Calculated properties

The reaction O-H* + SiH3Cl → O-SiH2Cl* + H2 on methylated amorphous SiO2 with 2.8 × 10¹⁴ Si-CH3/cm² and 1.4 × 10¹⁴ OH/cm² (SiOCH model) (1.45 nm² cell, gas at 10 Pa) was studied in transition-state theory on r²SCAN+rVV10 (remark: this method missed its lab check on sticking probabilities; one patch of a glass that a learned potential made; the slab may have a lower form; with estimated vibrations), where its log10 of the net rate per site in s⁻¹ at 150 °C, ignoring competing reactions equals -11.9, its log10 of the net rate per site in s⁻¹ at 250 °C, ignoring competing reactions equals -9.6, its log10 of the net rate per site in s⁻¹ at 350 °C, ignoring competing reactions equals -8.0 and its log10 of the net rate per site in s⁻¹ at 450 °C, ignoring competing reactions equals -6.8.